First-principles data

YNiGe (space group P63/mmc) by PBEsol+DMFT => computed band gap 0.00 eV
Mg<sub>3</sub>SeTe<sub>2</sub> (space group P-3m1) by DFT-PBEsol => computed band gap 0.48 eV